Simulation summary

Ga3 In1 S4 (R3m) by r2SCAN+D3(BJ) -> calculated largest energy gap near the Fermi level 1.681 eV, calculated gap between the highest occupied and lowest unoccupied levels 1.681 eV
SnGe5Si2 (Pmm2) by HSE06 -> calculated largest energy gap near the Fermi level 0.526 eV, calculated gap between the highest occupied and lowest unoccupied levels 0.526 eV